Computed values

Within r2SCAN+rVV10, a S adatom on Ru(10-10) (remark: this method missed its lab check on barriers; the program warned about an electronic state; the slab's magnetism may be an artefact) is found to have an activation energy for surface diffusion by hopping, second-lowest-barrier direction of 0.776 eV.